DFT results

Crystal, System, Functional, Remark, Result
extra hydrogen atom in an interstitial position near the (001) Si/SiO2 boundary (atomistic model 3), "d = 1.3 Å from interface 1 into a-SiO2, bonding: 1 Si (q = +1), 1 Si (q = -1)", TASK, one site in one model; one charge is only metastable; its rebonding leaves an atom further out short of a bond; the same calculation in HSE06 missed its lab check, "trap energy E_T − E_V for the +1/-1 transition, referenced to the Si valence band 1.09 eV"
N vacancy near the Si3N4-on-Si(001) interface after H addition to the defect, 2.1 Å from interface 1 on the amorphous Si3N4 side, TASK, one site in one model; a metastable level in HSE06; the passivant doesn't stay bonded at the defect; the defect moves or rebonds away from this site; the same calculation in HSE06 missed its lab check, "trap energy E_T − E_V for the +2/+1 transition, referenced to the Si valence band 0.49 eV"
interstitial O near the interface of HfO2 on Si(001), "0.5 Å into the amorphous HfO2 from interface 1, the upper (001) face of Si against HfO2, bonded to 1 Hf + 2 Si at charge 0, bonded to 1 Hf + 1 Si at charge -2", HSE06 hybrid DFT, one site in one model; one charge is only metastable; includes a wider rearrangement of the stack; the defect moves or rebonds away from this site; not converged with the cell's size; this method missed its lab check, "trap energy E_T − E_V for the 0/-2 transition, referenced to the Si valence band 1.67 eV; E_C − E_t (0/-2, Si) -0.54 eV; 0/-2 CTL referenced to the VBM of amorphous HfO2 3.86 eV; conduction band minimum of amorphous HfO2 minus the (0/-2) charge transition level 1.70 eV"
V_Si-2H complex near the Si2N2O/Si(001) interface, "depth in Si = 3.5 Å, relative to interface 1", HISS, one site in one model; includes a wider rearrangement of the stack; an unsure charge correction; a broken-symmetry spin state; the same calculation in HSE06 missed its lab check, "trap energy E_T − E_V for the +1/0 transition, referenced to the Si valence band 1.22 eV"
O vacancy near the interface of Hf0.5Zr0.5O2/SiO2 on the (001) surface of Si, "4.6 Å into the amorphous Hf0.5Zr0.5O2 from interface 2, the first interface of SiO2 with Hf0.5Zr0.5O2, at a site bonded to 2 Hf + 1 Zr", HISS, one site in one model; one charge is only metastable; the glass itself may hold the carrier; a nearby site is lower; a lower state of another sort isn't counted; not converged with the cell's size; the same calculation in HSE06 missed its lab check, "trap energy E_T − E_V for the +1/0 transition, referenced to the Si valence band 1.55 eV"
S at an O vacancy near the interface of a HfO2/SiO2 stack on Si(001), "0.1 Å from the upper (001) face of Si, interface 1, into amorphous SiO2", HISS, one site in one model; a metastable level in HSE06; the defect moves or rebonds away from this site; includes a wider rearrangement of the stack; the same calculation in HSE06 missed its lab check, "trap energy E_T − E_V for the +2/+1 transition, referenced to the Si valence band 0.42 eV"
H_i near the interfaces of the ZrO2/SiO2/Si(001) stack, "depth 0.7 Å in the amorphous SiO2, from interface 2 (the first interface between SiO2 and ZrO2), 1 O neighbours in charge state +1, 1 Zr in charge state -1", r2SCAN meta-GGA, one site in one model; its depth differs with its charge; the same calculation in HSE06 missed its lab check, "trap energy E_T − E_V for the +1/-1 transition, referenced to the Si valence band 0.32 eV"
P_Si + H near the Si4O5N2/Si(001) interface, "depth in Si = 3.5 Å, relative to interface 1", TASK, one site in one model; a metastable level in HSE06; its depth differs with its charge; the same calculation in HSE06 missed its lab check, "trap energy E_T − E_V for the +2/+1 transition, referenced to the Si valence band 0.59 eV"
single Si vacancy in the near-interface region of Al2O3 on (001)-oriented Si, "1.8 Å into the Si from interface 2, the lower (001) face of Si against Al2O3, at a site bonded to 4 Si", TASK, one site in one model; one charge is only metastable; the defect moves or rebonds away from this site; includes a wider rearrangement of the stack; the same calculation in HSE06 missed its lab check, "trap energy E_T − E_V for the +1/0 transition, referenced to the Si valence band -1.51 eV"